SiGe [No. 1], neutral v_Ge (site 1 of 6), in the silicon-rich limit, using a cell of 24 atoms
functional: PBE+rVV10L
remark: doubtful: it includes the strain energy of another functional's geometry
E_f: 2.8 eV

Mg3ZnS2Te2 [No. 35], neutral v_Te, 32-site supercell
functional: DFT (LDA)
theoretical largest spacing between adjacent energy levels near the Fermi level: 1.510 eV
theoretical electronic gap between occupied and empty levels: 1.510 eV

Al2PAs [No. 115], S_As, on 1 of 8 sublattice sites
functional: mBJ
theoretical largest spacing between adjacent energy levels near the Fermi level: 1.788 eV
theoretical electronic gap between occupied and empty levels: 0.000 eV

ZrSiC2 [No. 156]
functional: DFT-PBEsol
E_form: 0.0 eV per atom

SiPCl [No. 1], Te_Cl, on 1 of 10 sublattice sites
functional: DFT (LDA)
substitutional energy: 1.3 eV

YScIn2N4 [No. 8]
functional: DFT-PBE
remark: doubtful: it includes the strain energy of another functional's geometry
E_form: -0.7 eV per atom

rock-salt AlN, (001) facet, 6.1 Å thin film
functional: DFT-PBE
CBM depth below vacuum: 1.4 eV
lab value: AlN (phase not stated): electron affinity 1.9 eV (clean surface, approximate)

AuBeSb [No. 36], Hg_Au, on 1 of 8 sublattice sites
functional: DFT-PBEsol
substitutional energy: 1.0 eV

CoPt [No. 51], (001) facet, 18.2 Å thin film
functional: AM05
remark: doubtful: it includes the strain energy of another functional's geometry
surface energy: 2.3 J m⁻²

MgZnAl4O8 [F-43m], neutral H interstitial, 28-atom cell, from the pure elements
functional: WC
remark: doubtful: it includes the strain energy of another functional's geometry
E_f: 2.8 eV

CsMn2P2 [No. 139], (101) facet, 3.7 Å thin film
functional: DFT-PBE
electron work function: 3.8 eV

alpha-cristobalite SiO2 [P41212], neutral Si vacancy, 24-atom cell
functional: DFT-PBEsol
mean radial displacement of the defect's first coordination shell (positive outward): -0.212 Å
greatest distance moved by any host atom: 0.571 Å